CCF2 adsorbed on Rh(100)
functional: rev-vdW-DF2
q_Bader(ads): -0.55 e
ΔΦ (after minus before adsorption) at one adsorbate per 1.16 nm²: 0.20 eV
top harmonic vibrational frequency of the adsorbed species: 1274 1/cm